DFT results

When intermetallic HfNbRuCu in Pmmm, orthorhombic is calculated with DFT-HSE06, the density of states N(E) averaged over approximately E_F ± 0.2 eV is 0.366 states/eV per atom and the average v_F is 5.293 10⁵ m/s.